Simulation summary

Q: What does GGA-PBEsol give for ZrNb [P4/nmm] (remark: doubtful)?
A: The Drude plasma frequency for light polarized along c is 5.091 eV.

Q: What does r²SCAN give for SrAu2Cd [R-3m] (remark: doubtful)?
A: The Drude plasma frequency for light polarized along c is 3.747 eV and the ρλ figure of merit for c-axis transport is 29.41 10⁻¹⁶ Ω m².

Q: What does GGA-PBEsol give for MgScAu2 [P4/mmm]?
A: The Drude plasma frequency for light polarized along c is 6.811 eV, the ρ × λ (directional average) is 9.514 10⁻¹⁶ Ω m², the ρλ perpendicular to the c-axis is 10.55 10⁻¹⁶ Ω m², the ρλ figure of merit for c-axis transport is 7.947 10⁻¹⁶ Ω m², the energy relative to the Fm3̄m phase is 30.29 meV atom⁻¹ and the VRH Poisson's ratio is 0.337.

Task: estimate the r²SCAN result for ScHfAg₄ [No. 123] (remark: doubtful).
Answer: Drude plasma frequency for light polarized along c 1.756 eV and ρλ figure of merit for c-axis transport 89.63 10⁻¹⁶ Ω m²

Task: estimate the GGA-PBEsol result for NbCu [No. 123].
Answer: Drude plasma frequency for light polarized along c 5.454 eV, ρ × λ (directional average) 5.707 10⁻¹⁶ Ω m², ρλ perpendicular to the c-axis 4.571 10⁻¹⁶ Ω m², ρλ figure of merit for c-axis transport 11.35 10⁻¹⁶ Ω m², VRH Poisson's ratio 0.350 and polycrystalline longitudinal sound velocity 5.405 km/s

Q: What does GGA-PBEsol give for LaZnAs [No. 156] (remark: doubtful)?
A: The Drude plasma frequency for light polarized along c is 1.174 eV.

Task: estimate the DFT-LDA result for body-centered cubic Ta (-1% uniaxial strain along [001]).
Answer: Drude plasma frequency for light polarized along c 9.162 eV, ρ × λ (directional average) 4.161 10⁻¹⁶ Ω m², ρλ perpendicular to the c-axis 4.225 10⁻¹⁶ Ω m² and ρλ figure of merit for c-axis transport 4.040 10⁻¹⁶ Ω m²
When unstrained Ta (Im-3m) is measured, the plasma energy is 6.2 eV.

Task: estimate the r2SCAN+rVV10 result for WPtCu [I4mm] (remark: doubtful).
Answer: Drude plasma frequency for light polarized along c 4.129 eV